First-principles data

Mn2FeWO6 [P1] by r²SCAN+U+rVV10 → bulk modulus 156 GPa
TiWS4 [P2] by r²SCAN+rVV10 (remark: the magnetic order is undecided) → net magnetization 0.01 μB per atom